Relaxed structures from a DFT study of these cases:
- an O vacancy with added S near the interface of Al2O3 on cation-terminated In0.5Ga0.5As(001)
- an O vacancy near the interface of Al2O3 on cation-terminated In0.5Ga0.5As(001)

They can include metastable forms and reference structures, such as a clean host or a free molecule. Learned potentials proposed many of the starting structures, and made any amorphous part.

A periodic cell (Al58As48Ga28H2In28O97S), relaxed in r2SCAN:
262
Lattice="11.849 0 0 0 11.7451 0 0.4268 0.5867 31.418" pbc="T T T"
In 6.558 5.635 0.026
In 0.511 0.091 0.11
Ga 9.103 3.117 0.08
O 7.93 10.608 0.123
Ga 2.692 3.318 0.243
In 11.459 6.604 0.296
In 6.173 0.063 0.448
Ga 2.959 9.165 0.888
Ga 9.015 9.281 0.856
As 4.412 4.757 1.509
As 10.276 4.702 1.649
As 7.674 1.818 1.657
As 7.567 7.482 1.746
As 1.723 1.686 1.836
As 1.582 7.472 1.844
As 10.582 10.786 1.901
As 4.468 10.647 2.011
In 0.085 3.241 3.125
In 5.959 3.292 3.077
Ga 9.058 0.39 3.232
Ga 3.145 6.097 3.2
Ga 8.923 6.089 3.24
In 6.048 8.986 3.295
In 0.129 9.13 3.333
Ga 3.055 0.371 3.402
As 1.727 4.658 4.636
As 7.68 10.57 4.629
As 4.505 1.827 4.719
As 10.347 1.868 4.714
As 7.557 4.657 4.689
As 4.376 7.618 4.731
As 10.336 7.59 4.671
As 1.729 10.577 4.794
In 6.083 0.283 6.139
In 0.143 6.161 6.122
Ga 9.011 9.108 6.13
In 0.084 0.346 6.166
Ga 3.083 3.249 6.16
Ga 8.965 3.267 6.183
In 6.025 6.173 6.175
Ga 3.075 9.116 6.231
As 1.712 1.795 7.624
As 7.634 1.776 7.639
As 4.426 4.711 7.635
As 10.365 4.729 7.613
As 1.693 7.643 7.641
As 7.634 7.673 7.608
As 4.462 10.601 7.635
As 10.349 10.588 7.61
Ga 3.076 0.326 9.087
Ga 9.002 0.311 9.094
In 6.04 3.26 9.106
In 11.955 3.258 9.099
Ga 3.075 6.184 9.086
Ga 9.018 6.218 9.071
In 6.052 9.136 9.105
In 11.944 9.136 9.096
As 1.69 4.76 10.548
As 7.65 4.766 10.537
As 4.467 7.625 10.538
As 1.697 10.612 10.549
As 4.433 1.797 10.556
As 10.369 1.773 10.561
As 10.361 7.666 10.574
As 7.632 10.615 10.571
Ga 3.079 9.1 11.942
In 6.058 0.371 12.042
Ga 3.061 3.293 11.98
Ga 9.02 3.298 11.988
Ga 8.982 9.133 12.027
In 11.951 0.315 12.071
In 6.088 6.223 12.069
In 11.978 6.223 12.068
As 4.426 10.559 13.379
As 1.692 1.881 13.456
As 7.638 1.905 13.472
As 4.446 4.732 13.465
As 10.373 4.735 13.498
As 1.765 7.697 13.501
As 10.319 10.574 13.505
As 7.659 7.702 13.57
Ga 3.061 0.308 14.753
Ga 8.975 0.404 14.9
Ga 3.134 6.202 14.95
In 5.988 3.289 15.004
In 11.991 3.344 15.026
Ga 9.057 6.193 15.014
In 11.914 9.066 14.963
In 6.021 9.234 14.966
As 1.559 10.808 16.235
As 4.512 1.533 16.287
As 10.383 1.783 16.378
As 7.537 10.823 16.379
As 1.849 4.748 16.462
As 7.599 4.766 16.476
As 10.519 7.506 16.538
As 4.512 7.682 16.473
Ga 2.828 9.156 17.432
Ga 9.213 9.422 17.453
Ga 3.028 2.865 17.626
Ga 8.889 3.077 17.793
In 6.538 6.713 17.896
In 11.947 0.448 18.025
In 6.053 0.481 18.243
In 0.553 6.209 18.236
O 1.456 8.11 18.221
O 10.089 10.757 18.386
O 1.562 2.083 18.538
O 7.841 1.753 18.729
O 4.316 3.354 18.922
H 9.668 3.821 18.925
S 8.009 8.305 18.992
O 2.76 10.1 19.139
O 4.248 0.789 19.536
O 3.313 5.995 19.531
O 0.727 4.598 19.696
Al 4.594 4.866 19.749
Al 1.359 9.07 19.673
O 6.021 5.937 19.82
O 5.653 10.4 19.829
Al 1.154 2.929 20.014
Al 10.327 10.752 20.126
O 11.783 11.858 20.112
O 11.538 9.38 20.211
Al 3.969 10.904 20.168
Al 8.176 1.789 20.469
Al 4.353 2.271 20.545
O 11.875 6.901 20.471
Al 7.083 9.925 20.75
O 6.436 2.007 20.921
O 11.483 2.583 20.865
O 9.439 0.638 21.049
Al 3.026 6.786 21.005
O 2.265 8.337 21.007
O 2.611 2.956 21.08
Al 0.458 5.416 21.209
O 9.002 9.866 21.183
O 4.901 3.942 21.296
O 8.592 3.278 21.425
Al 6.114 6.742 21.427
Al 11.22 8.182 21.448
O 6.901 8.336 21.609
Al 11.464 0.928 21.7
O 3.162 10.651 21.833
Al 6.707 3.681 21.907
O 7.122 11.368 21.929
Al 10.3 3.339 21.977
O 2.082 5.614 22.007
O 4.455 6.842 22.024
O 4.339 1.195 22.13
O 10.951 4.96 22.269
O 6.889 5.451 22.39
O 9.893 7.486 22.418
O 1.274 0.965 22.451
Al 6.044 0.96 22.504
Al 3.008 4.056 22.469
Al 2.2 9.252 22.539
Al 8.43 8.518 22.578
O 0.389 8.898 22.718
Al 8.941 11.348 22.651
O 10.865 11.299 22.816
Al 2.905 12.144 22.829
O 10.966 2.257 23.238
O 6.577 2.61 23.297
Al 10.255 6.095 23.523
O 1.567 3.733 23.631
O 4.16 4.687 23.68
O 2.951 8.121 23.692
O 8.696 9.878 23.714
Al 3.811 6.53 23.812
Al 11.812 10.219 23.838
O 8.822 1.013 23.851
Al 1.08 2.042 23.861
O 7.701 7.62 23.969
Al 7.228 5.958 24.084
O 1.805 10.348 24.112
O 8.951 5.167 24.236
O 6.161 12.152 24.343
O 2.832 1.312 24.374
O 11.755 6.38 24.448
Al 7.354 1.688 24.541
Al 1.162 5.111 24.738
O 5.326 6.762 24.703
Al 10.266 1.619 24.886
Al 2.442 8.998 25.143
O 12.065 1.353 25.217
Al 5.042 4.578 25.234
O 2.638 5.913 25.231
Al 8.255 8.907 25.156
O 6.8 4.708 25.252
O 11.056 9.576 25.282
O 6.407 9.514 25.386
O 9.567 7.55 25.584
Al 8.554 4.101 25.693
Al 11.452 7.775 25.747
O 10.268 3.324 25.764
Al 6.095 11.191 25.836
Al 3.725 1.424 25.902
Al 5.445 8.125 25.868
O 7.902 2.447 25.974
O 4.65 2.979 25.977
O 3.779 8.712 26.244
O 1.044 4.271 26.306
O 1.288 8.308 26.251
O 9.745 12.203 26.257
O 4.587 11.752 26.534
O 8.623 9.665 26.744
Al 10.306 10.489 26.739
Al 0.748 1.011 26.838
O 4.536 5.327 26.885
Al 2.634 5.066 27.016
O 2.403 1.452 27.119
Al 11.426 3.634 27.097
O 11.193 6.526 27.074
Al 9.43 6.61 27.074
O 6.588 7.435 27.077
O 12.109 11.149 27.112
O 8.737 5.012 27.238
O 6.961 12.022 27.189
Al 8.467 1.254 27.361
Al 2.641 8.055 27.625
Al 4.868 3.634 27.744
O 11.551 2.027 27.864
O 1.949 6.411 27.988
Al 5.605 6.311 28.129
Al 7.644 8.791 28.064
O 3.115 3.769 28.202
O 10.853 9.404 28.229
O 6.072 9.678 28.444
Al 5.445 12.063 28.356
O 4.929 2.053 28.461
O 8.687 2.641 28.503
O 6.256 4.604 28.481
Al 12.145 6.164 28.48
O 8.891 7.423 28.478
O 4.186 7.514 28.451
Al 0.399 10.356 28.649
Al 7.997 4.211 28.717
O 11.769 4.452 28.693
O 1.997 9.481 28.717
Al 3.097 1.911 28.759
O 9.285 12.028 28.809
O 3.734 11.865 29.142
Al 10.654 1.31 29.258
Al 10.014 8.437 29.48
Al 5.22 8.539 29.451
O 8.459 9.471 29.537
O 6.24 7.105 29.736
O 11.458 7.147 29.701
Al 3.056 10.443 29.787
Al 8.117 11.138 29.788
O 11.801 11.705 29.76
O 6.553 11.993 29.823
O 1.729 2.089 29.912
Al 0.656 3.5 30.031
O 8.342 4.742 30.422
O 10.903 2.633 30.553
O 4.216 9.359 30.608
H 4.142 3.251 30.676
O 1.511 4.63 31.054
O 10.495 8.808 31.187
O 2.179 10.763 31.272

A periodic cell (Al58As48Ga28H2In28O97S), relaxed in r2SCAN:
262
Lattice="11.849 0 0 0 11.7451 0 0.4268 0.5867 31.418" pbc="T T T"
In 6.545 5.613 0.033
In 0.451 0.107 0.074
Ga 9.102 3.12 0.104
O 7.908 10.617 0.111
Ga 2.671 3.291 0.229
In 11.455 6.605 0.297
In 6.158 0.072 0.443
Ga 8.994 9.285 0.838
Ga 2.922 9.185 0.878
As 4.405 4.721 1.51
As 7.674 1.803 1.67
As 10.284 4.696 1.658
As 7.569 7.464 1.739
As 1.707 1.657 1.822
As 1.582 7.464 1.839
As 10.569 10.77 1.899
As 4.465 10.63 2.006
In 0.088 3.214 3.124
In 5.955 3.266 3.084
Ga 9.055 0.361 3.24
Ga 3.149 6.073 3.191
Ga 8.922 6.069 3.24
In 6.043 8.959 3.285
In 0.118 9.11 3.326
Ga 3.048 0.346 3.391
As 1.74 4.622 4.633
As 7.686 10.524 4.633
As 4.507 1.787 4.718
As 10.361 1.828 4.719
As 7.569 4.62 4.689
As 4.388 7.577 4.731
As 10.345 7.555 4.673
As 1.737 10.538 4.789
In 6.089 0.238 6.133
In 0.152 6.116 6.116
Ga 9.02 9.057 6.136
In 0.097 0.3 6.169
Ga 3.094 3.206 6.161
Ga 8.976 3.221 6.183
In 6.036 6.126 6.176
Ga 3.081 9.07 6.224
As 1.735 1.739 7.63
As 7.655 1.715 7.637
As 4.45 4.652 7.641
As 10.388 4.671 7.612
As 1.714 7.582 7.64
As 7.662 7.6 7.618
As 4.48 10.541 7.63
As 10.374 10.525 7.614
Ga 9.026 0.246 9.091
Ga 3.103 0.261 9.087
In 0.125 3.199 9.099
In 6.064 3.191 9.108
Ga 3.097 6.121 9.087
Ga 9.047 6.136 9.087
In 6.07 9.064 9.092
In 11.96 9.056 9.1
As 4.5 7.551 10.537
As 1.731 10.527 10.54
As 4.474 1.717 10.567
As 10.399 1.702 10.563
As 1.72 4.687 10.553
As 7.691 4.663 10.559
As 10.4 7.57 10.595
As 7.668 10.524 10.554
Ga 3.115 9.025 11.941
In 11.989 0.231 12.049
In 6.109 0.27 12.033
Ga 3.094 3.217 11.978
Ga 9.053 3.188 12.03
Ga 9.005 9.038 12.021
In 0.173 6.129 12.103
In 6.125 6.138 12.057
As 1.747 1.766 13.443
As 4.478 10.471 13.383
As 7.713 1.724 13.515
As 4.496 4.641 13.456
As 10.419 4.628 13.537
As 1.821 7.626 13.516
As 10.368 10.474 13.476
As 7.693 7.603 13.57
Ga 3.125 11.964 14.764
In 6.024 3.139 14.947
Ga 3.211 6.134 14.946
In 12.004 3.146 15.025
Ga 9.1 6.114 15.035
In 11.936 8.986 14.952
In 6.038 9.108 14.969
Ga 9.056 11.945 14.97
As 1.635 10.699 16.232
As 4.542 1.462 16.32
As 1.885 4.628 16.367
As 7.644 4.581 16.385
As 10.474 1.552 16.476
As 4.55 7.6 16.533
As 10.471 7.561 16.548
As 7.505 10.686 16.467
Ga 2.819 9.055 17.549
Ga 3.108 2.881 17.624
Ga 8.977 2.992 17.758
In 6.577 6.463 17.842
Ga 8.775 9.157 17.869
In 0.458 6.105 17.959
In 0.492 0.471 18.115
O 1.469 7.927 18.218
In 6.075 0.464 18.319
O 1.608 2.213 18.61
O 7.921 1.726 18.729
H 9.774 3.814 18.82
O 4.362 3.353 18.915
S 8.495 7.318 19.052
O 2.628 10.048 19.152
O 8.518 10.45 19.366
O 4.171 0.789 19.559
O 3.325 5.958 19.584
O 0.655 4.807 19.703
Al 1.091 8.731 19.725
Al 4.619 4.855 19.78
O 5.991 5.966 19.808
O 11.285 9.452 19.839
O 5.609 10.41 19.76
Al 1.152 3.137 20.039
O 11.56 11.9 20.035
Al 3.875 10.872 20.127
Al 10.098 10.818 20.195
Al 8.218 1.784 20.474
Al 4.382 2.281 20.562
O 11.899 7.268 20.576
Al 7.136 10.091 20.601
O 11.489 2.653 20.821
O 6.488 1.891 20.886
Al 3.12 6.852 21.009
O 2.316 8.373 20.994
O 2.631 3.108 21.089
O 9.451 0.661 21.173
O 5.057 3.905 21.233
Al 0.447 5.716 21.187
O 8.613 3.323 21.365
Al 6.214 6.846 21.358
O 7.054 8.471 21.447
Al 10.894 8.518 21.415
O 9.498 9.782 21.594
Al 11.406 1.004 21.696
O 3.139 10.71 21.83
Al 10.329 3.452 21.925
Al 6.768 3.725 21.871
O 7.219 11.324 21.929
O 2.077 5.746 22.025
O 4.553 6.959 22.02
O 4.374 1.239 22.132
O 10.976 5.076 22.199
O 6.953 5.516 22.33
O 1.261 1.042 22.378
Al 6.094 0.951 22.473
Al 2.884 4.156 22.522
O 9.843 7.505 22.501
O 0.314 9.191 22.517
Al 2.147 9.318 22.495
Al 8.421 8.609 22.662
Al 2.905 0.483 22.778
Al 8.991 11.381 22.817
O 10.868 11.532 23.065
O 10.961 2.375 23.207
O 6.604 2.643 23.246
Al 10.278 6.13 23.506
O 1.502 3.803 23.65
O 4.135 4.764 23.611
O 2.861 8.145 23.666
Al 1.044 2.092 23.827
Al 3.784 6.599 23.77
O 8.782 1.115 23.883
O 8.601 9.949 23.865
Al 11.811 10.305 23.873
Al 7.31 5.962 24.021
O 7.589 7.67 23.964
O 1.774 10.366 24.139
O 8.984 5.18 24.218
O 2.796 1.384 24.327
O 6.167 12.179 24.308
O 11.743 6.435 24.467
Al 7.3 1.764 24.558
Al 10.27 1.637 24.843
Al 1.13 5.164 24.782
O 5.218 6.765 24.776
Al 2.394 9.011 25.141
O 12.058 1.42 25.207
Al 5.009 4.738 25.213
O 6.793 4.765 25.201
Al 8.159 8.909 25.229
O 2.635 5.914 25.254
O 11.029 9.576 25.273
O 6.334 9.527 25.436
O 9.487 7.564 25.613
Al 8.535 4.121 25.689
O 10.226 3.329 25.759
Al 11.401 7.807 25.769
Al 6.054 11.224 25.804
Al 3.694 1.503 25.861
O 4.61 3.077 25.925
Al 5.381 8.134 25.922
O 7.82 2.498 26.024
O 9.723 12.22 26.228
O 1.004 4.312 26.332
O 1.249 8.316 26.261
O 3.724 8.75 26.254
O 4.555 11.821 26.482
Al 10.266 10.505 26.736
Al 0.722 1.042 26.826
O 8.584 9.678 26.793
O 4.53 5.371 26.927
Al 2.619 5.095 27.031
O 2.379 1.493 27.091
Al 11.383 3.65 27.095
O 11.152 6.548 27.081
Al 9.389 6.619 27.096
O 6.574 7.453 27.102
O 12.075 11.177 27.093
O 8.726 5.007 27.245
O 6.926 12.035 27.167
Al 8.447 1.25 27.332
Al 2.601 8.086 27.633
Al 4.861 3.665 27.707
O 11.527 2.049 27.858
O 1.925 6.434 28.004
Al 7.629 8.79 28.107
O 3.105 3.792 28.197
Al 5.598 6.319 28.155
O 10.834 9.412 28.223
Al 5.425 12.101 28.335
O 4.913 2.081 28.416
O 4.167 7.551 28.443
O 8.781 2.624 28.517
O 6.271 4.596 28.472
Al 12.117 6.173 28.477
O 8.868 7.416 28.515
O 6.077 9.688 28.498
Al 12.207 10.398 28.641
Al 3.079 1.941 28.732
Al 8.01 4.185 28.721
O 11.728 4.466 28.699
O 1.959 9.519 28.715
O 9.24 11.998 28.765
O 3.722 11.888 29.116
Al 10.546 1.376 29.221
Al 10.012 8.442 29.489
Al 5.192 8.549 29.47
O 8.454 9.462 29.576
O 11.441 7.151 29.707
O 11.729 11.75 29.739
O 6.195 7.098 29.763
Al 3.032 10.475 29.775
Al 8.079 11.132 29.773
O 6.537 12.035 29.81
O 1.715 2.102 29.894
Al 0.632 3.504 30.019
O 8.332 4.716 30.43
O 10.883 2.644 30.563
O 4.178 9.381 30.606
H 4.131 3.239 30.664
O 1.495 4.622 31.053
O 10.503 8.817 31.193
O 2.154 10.795 31.261

A periodic cell (Al58As48Ga28H2In28O97S), relaxed in r2SCAN:
262
Lattice="11.849 0 0 0 11.7451 0 0.4268 0.5867 31.418" pbc="T T T"
In 6.542 5.644 0.018
In 0.49 0.111 0.081
Ga 9.105 3.139 0.097
O 7.906 10.609 0.144
Ga 2.688 3.317 0.246
In 11.449 6.616 0.286
In 6.156 0.072 0.467
Ga 2.937 9.169 0.87
Ga 9 9.286 0.863
As 4.413 4.748 1.514
As 7.678 1.817 1.663
As 10.283 4.711 1.658
As 7.564 7.472 1.748
As 1.719 1.672 1.832
As 1.579 7.465 1.834
As 10.582 10.783 1.895
As 4.455 10.63 2.012
In 0.086 3.226 3.119
In 5.959 3.279 3.076
Ga 9.058 0.375 3.229
Ga 3.143 6.085 3.192
Ga 8.919 6.077 3.242
In 6.038 8.969 3.289
In 0.125 9.12 3.32
Ga 3.047 0.352 3.399
As 1.733 4.636 4.631
As 7.682 10.543 4.622
As 4.509 1.802 4.713
As 10.354 1.844 4.713
As 7.564 4.63 4.691
As 4.378 7.591 4.731
As 10.343 7.571 4.667
As 1.732 10.548 4.794
In 6.087 0.251 6.128
In 0.145 6.132 6.112
Ga 9.013 9.076 6.122
In 0.086 0.314 6.16
Ga 3.088 3.22 6.151
Ga 8.969 3.232 6.182
In 6.024 6.137 6.169
Ga 3.077 9.082 6.227
As 7.644 1.728 7.639
As 1.725 1.756 7.616
As 4.435 4.669 7.636
As 10.377 4.688 7.606
As 1.703 7.598 7.64
As 7.648 7.623 7.599
As 10.359 10.545 7.605
As 4.476 10.558 7.628
Ga 3.09 0.281 9.071
Ga 9.017 0.261 9.091
In 6.043 3.204 9.1
In 11.967 3.215 9.087
Ga 3.081 6.135 9.086
Ga 9.024 6.16 9.063
In 6.064 9.079 9.088
In 11.945 9.08 9.087
As 7.666 4.694 10.534
As 4.487 7.569 10.532
As 1.707 10.561 10.523
As 4.443 1.736 10.559
As 10.39 1.728 10.556
As 1.703 4.7 10.553
As 10.381 7.587 10.568
As 7.662 10.534 10.558
Ga 3.086 9.049 11.909
In 6.087 0.289 12.009
In 11.987 0.273 12.049
Ga 3.068 3.229 11.987
Ga 9.035 3.232 11.996
Ga 9.007 9.044 12.017
In 6.092 6.137 12.057
In 11.98 6.141 12.08
As 4.431 10.505 13.347
As 1.703 1.821 13.484
As 7.678 1.789 13.454
As 4.468 4.641 13.472
As 10.389 4.651 13.54
As 1.787 7.635 13.469
As 10.37 10.499 13.463
As 7.696 7.583 13.556
Ga 3.137 0.288 14.756
Ga 3.108 6.108 14.915
In 11.977 9.036 14.93
In 6.019 9.112 14.865
Ga 9.022 12.018 14.871
In 6.017 3.152 14.973
In 11.967 3.228 15.093
Ga 9.075 6.102 15.073
As 1.683 10.721 16.222
As 7.474 10.734 16.277
As 4.559 1.463 16.352
As 4.526 7.572 16.392
As 10.373 1.6 16.47
As 7.66 4.517 16.475
As 1.806 4.729 16.477
As 10.57 7.533 16.516
Ga 2.94 9.062 17.448
Ga 8.983 9.245 17.421
Ga 3.094 2.913 17.602
In 6.363 6.335 17.791
In 0.426 0.529 17.974
Ga 8.883 2.854 17.982
O 1.508 8.081 18.181
In 6.173 0.345 18.301
In 0.5 6.236 18.271
O 1.625 2.157 18.553
S 8.145 7.645 18.77
O 7.856 1.557 18.934
O 8.895 10.438 18.947
O 4.32 3.329 18.957
H 9.673 3.725 18.995
O 2.936 9.989 19.141
O 3.29 6.013 19.52
O 4.405 0.674 19.615
Al 1.371 9.061 19.618
O 0.692 4.651 19.727
O 5.958 10.301 19.738
Al 4.506 4.835 19.816
O 5.982 5.816 19.826
O 11.505 9.416 19.934
O 11.709 11.842 19.934
Al 1.149 2.988 20.039
Al 7.577 9.471 20.064
Al 10.229 10.76 20.092
Al 4.181 10.762 20.189
O 11.726 6.971 20.446
Al 4.382 2.239 20.569
Al 8.028 1.532 20.747
O 11.482 2.551 20.837
O 6.285 2.236 20.921
Al 3.033 6.804 21.009
O 2.215 8.32 20.973
O 9.599 0.535 21.111
O 2.583 2.928 21.077
Al 0.41 5.524 21.219
O 9.268 9.536 21.197
Al 10.963 8.34 21.309
O 4.72 4.017 21.399
Al 6.133 6.743 21.373
O 7.043 8.28 21.391
O 8.574 3.133 21.521
Al 11.453 0.89 21.636
O 3.245 10.593 21.825
Al 6.694 3.731 21.926
O 7.37 11.957 21.921
Al 10.301 3.311 21.962
O 2.064 5.644 21.991
O 4.48 6.902 22
O 4.318 1.203 22.173
O 10.93 4.948 22.249
O 1.268 0.912 22.402
Al 3.051 4.075 22.437
O 6.891 5.481 22.386
O 9.872 7.469 22.485
O 12.139 9.041 22.529
Al 2.139 9.246 22.487
Al 6.001 1.121 22.61
Al 8.417 8.551 22.562
Al 8.982 11.533 22.814
Al 2.897 12.093 22.817
O 10.857 11.405 22.962
O 11.024 2.305 23.248
O 6.526 2.724 23.375
Al 10.261 6.082 23.507
O 1.61 3.736 23.627
O 2.862 8.093 23.647
O 4.144 4.743 23.715
O 8.598 9.98 23.674
Al 1.068 2.047 23.805
Al 3.805 6.558 23.819
Al 11.794 10.222 23.818
O 7.637 7.702 23.943
O 8.85 1.187 23.964
Al 7.217 6.02 24.085
O 1.778 10.324 24.064
O 8.933 5.218 24.258
O 6.186 0.477 24.378
O 2.815 1.264 24.366
O 11.752 6.378 24.447
Al 7.339 1.799 24.614
Al 1.18 5.114 24.729
O 5.31 6.833 24.702
Al 10.323 1.7 24.92
Al 2.408 8.984 25.106
Al 8.223 8.968 25.138
O 12.1 1.437 25.238
Al 5.038 4.592 25.24
O 6.789 4.777 25.267
O 2.627 5.952 25.258
O 11.034 9.579 25.259
O 6.388 9.569 25.403
O 9.521 7.59 25.59
Al 8.541 4.162 25.714
Al 11.422 7.779 25.73
O 10.253 3.377 25.784
Al 3.703 1.437 25.893
Al 5.427 8.174 25.876
Al 6.097 11.242 25.859
O 4.642 2.991 25.976
O 7.851 2.533 26.077
O 1.259 8.325 26.237
O 3.75 8.752 26.21
O 9.764 0.511 26.284
O 1.045 4.303 26.314
O 4.587 11.789 26.553
O 8.614 9.721 26.729
Al 10.309 10.523 26.726
Al 0.751 1.051 26.851
O 4.542 5.346 26.888
Al 2.63 5.103 27.019
O 2.408 1.48 27.134
Al 11.43 3.676 27.104
O 11.167 6.552 27.068
Al 9.404 6.651 27.075
O 6.587 7.476 27.074
O 12.111 11.179 27.086
O 6.962 12.065 27.212
O 8.732 5.048 27.265
Al 8.475 1.287 27.382
Al 2.622 8.093 27.603
Al 4.87 3.657 27.745
O 11.559 2.073 27.875
O 1.941 6.449 27.992
Al 5.613 6.331 28.114
Al 7.643 8.837 28.054
O 3.117 3.804 28.21
O 10.841 9.448 28.227
O 4.185 7.554 28.408
O 6.069 9.712 28.449
Al 5.436 12.098 28.37
O 4.932 2.087 28.482
O 6.274 4.615 28.476
Al 12.133 6.202 28.468
O 8.879 7.466 28.481
O 8.797 2.668 28.55
Al 12.234 10.408 28.637
Al 8.018 4.222 28.729
O 11.769 4.492 28.704
O 1.982 9.52 28.699
Al 3.099 1.947 28.767
O 9.261 12.049 28.827
Al 10.592 1.397 29.245
O 3.731 11.896 29.158
Al 5.208 8.559 29.433
Al 10.007 8.475 29.476
O 8.45 9.5 29.54
O 6.209 7.114 29.736
O 11.45 7.183 29.693
O 11.774 11.765 29.737
Al 3.043 10.467 29.775
Al 8.1 11.161 29.804
O 6.542 12.025 29.842
O 1.735 2.126 29.923
Al 0.657 3.534 30.035
O 8.337 4.755 30.439
O 10.908 2.673 30.576
O 4.197 9.371 30.592
H 4.146 3.258 30.684
O 1.512 4.65 31.075
O 10.482 8.822 31.191
O 2.156 10.772 31.261
